Computed values

MgScCo4B4 (P4/mmm, tetragonal), neutral Mg-site vacancy, 40-atom supercell, elemental reference states | DFT-HSE06 (remark: doubtful: it includes the strain energy of another functional's geometry) | E_f: 2.84 eV
Ga5N4As (R3m, rhombohedral), neutral N-site vacancy (site 4 of 4), 30-atom supercell, elemental reference states | DFT-PBEsol (remark: doubtful: it relaxed to a cell whose proportions differ from the given one's by over 8%) | E_f: 1.36 eV
Hg2Zn3Se5 (Cm), neutral Zn-on-Hg antisite, 30-atom cell, from the pure elements | SevenNet-l3i5 (machine-learned potential) | E_f: -0.99 eV
NbMoS2Se2 (P-1, triclinic), neutral Nb-site vacancy, 24-atom supercell, elemental reference states | DFT-HSE06 (remark: doubtful: it includes the strain energy of another functional's geometry) | E_f: 5.87 eV
ordered GaAs0.25Sb0.75 (P-4m2, tetragonal), neutral Sb antisite on the As site, 32-atom supercell, elemental reference states | DFT-HSE06 (remark: doubtful: it includes the strain energy of another functional's geometry) | E_f: 0.29 eV
ordered Cd0.6Hg0.4Se0.4Te0.6 (Cm, monoclinic), neutral Se-site vacancy (next to 1 Cd and 3 Hg), 30-atom supercell, elemental reference states | MS-B86bl (remark: doubtful: it includes the strain energy of another functional's geometry) | E_f: 1.11 eV
Ti6Ge2Si (P31m), neutral Ge vacancy, 54-atom cell, from the pure elements | r2SCAN+SOC (remark: doubtful: it includes the strain energy of another functional's geometry) | E_f: 3.87 eV
PbGaBO4 (Pnma, orthorhombic), neutral Ga-site vacancy, 28-atom supercell, elemental reference states | PET-OMat-S (machine-learned potential) | E_f: 8.98 eV
Pb5Sn3Te8 (Cmmm, orthorhombic), neutral Pb-site vacancy (site 1 of 3), 32-atom supercell, elemental reference states | DFT-HSE06 (remark: doubtful: it includes the strain energy of another functional's geometry) | E_f: 2.10 eV
Ba3Hf2MnO9 (P-3m1, trigonal), neutral H interstitial, 30-atom supercell, elemental reference states | r2SCAN+rVV10 (remark: doubtful: it includes the strain energy of another functional's geometry) | E_f: 0.55 eV
Ni6InSb (P-6m2, hexagonal), neutral Sb antisite on the Ni site (site 1 of 2), 24-atom supercell, elemental reference states | DFT (LDA) (remark: doubtful: it includes the strain energy of another functional's geometry) | E_f: 1.14 eV
terlinguaite (Hg2OCl), neutral O-site vacancy, 32-atom supercell, elemental reference states | DFT-HSE06 | E_f: 1.40 eV
Mn3B2 (P4/mbm), neutral Mn vacancy (4-fold site), 40-atom cell, Mn-rich | DFT-r2SCAN | E_f: 1.95 eV
CaTa2O6 (C2/m), neutral Ta vacancy, 36-atom cell, from the pure elements | AM05 (remark: doubtful: it includes the strain energy of another functional's geometry) | E_f: 13.46 eV
ordered PtGe0.5Si0.5 (Pmc21, orthorhombic), neutral Pt-site vacancy (site 1 of 4), 32-atom supercell, elemental reference states | r2SCAN+SOC (remark: doubtful: it includes the strain energy of another functional's geometry) | E_f: 1.34 eV
MgHg2Zn2Te5 (Cm), neutral Zn-on-Hg antisite (site 1 of 2), 30-atom cell, from the pure elements | PET-MAD-S 1.6 (machine-learned potential) | E_f: -0.81 eV
MgLa2Ni4Sb3 (P-4m2, tetragonal), neutral Mg antisite on the Sb site (5-fold site), 30-atom supercell, elemental reference states | DFT-HSE06 (remark: doubtful: it includes the strain energy of another functional's geometry) | E_f: 2.32 eV
HfSnTe4 (Cmc21, orthorhombic), neutral Xe interstitial, 36-atom supercell, elemental reference states | optB88-vdW (remark: doubtful: it includes the strain energy of another functional's geometry) | E_f: 3.04 eV
Ga3P2As (P63mc, hexagonal), neutral As-site vacancy, 36-atom supercell, elemental reference states | DFT-PBEsol (remark: doubtful) | E_f: 2.95 eV
Al7As2Sb5 (Cm, monoclinic), neutral Al-site vacancy (site 7 of 7), 42-atom supercell, elemental reference states | SevenNet-0 (machine-learned potential) | E_f: 1.18 eV
Ag2CdSnS4 (Pm), neutral Ag interstitial, 32-atom cell, from the pure elements | SCAN (remark: doubtful: it includes the strain energy of another functional's geometry) | E_f: 0.65 eV
Mo3ReS4Se4 (Pmm2, orthorhombic), neutral Se-site vacancy (next to 3 Mo), 24-atom supercell, elemental reference states | HSE06+D3(BJ) (remark: doubtful: it includes the strain energy of another functional's geometry) | E_f: 3.61 eV
Ca2Al2Se5 (P-3m1), neutral Se vacancy (6-fold site), 36-atom cell, from the pure elements | r2SCAN+D3(BJ) | E_f: 5.03 eV
Sr2Au4AlSn3 (P-4m2, tetragonal), neutral Au-site vacancy (site 2 of 3), 30-atom supercell, elemental reference states | DFT-r2SCAN | E_f: 0.93 eV
Fe6Ga2B (P31m, trigonal), neutral Ga-site vacancy, 27-atom supercell, elemental reference states | DFT-PBEsol | E_f: 2.45 eV
MoRu2Ni (P4/mmm, tetragonal), neutral Ni-site vacancy, 32-atom supercell, elemental reference states | DFT-HSE06 (remark: doubtful: it includes the strain energy of another functional's geometry) | E_f: 3.17 eV
BaPtPd2Ga4 (R-3m), neutral Pd-on-Ga antisite (4-fold site), 32-atom cell, from the pure elements | SG4 (remark: doubtful: it includes the strain energy of another functional's geometry) | E_f: 0.58 eV
ordered GaP0.875As0.125 (Cm, monoclinic), neutral P-site vacancy (site 7 of 7), 32-atom supercell, elemental reference states | DFT-r2SCAN | E_f: 3.79 eV
AgIn4 (I4/mmm), neutral C interstitial, 25-atom cell, Ag-rich | PET-OMat-S (machine-learned potential) | E_f: 2.81 eV
lead palladium oxide (Imma, orthorhombic), neutral Pd-site vacancy, 32-atom supercell, elemental reference states | DFT (LDA) (remark: doubtful: it includes the strain energy of another functional's geometry) | E_f: 2.16 eV
Ag5Al7 (Pm, monoclinic), neutral C interstitial, 24-atom cell, Al-rich growth conditions | DFT-r2SCAN | E_f: 1.24 eV
La3HfSb5 (P63/mcm, hexagonal), neutral Sb antisite on the Hf site, 36-atom supercell, elemental reference states | MACE-MPA-0 (machine-learned potential) | E_f: 2.51 eV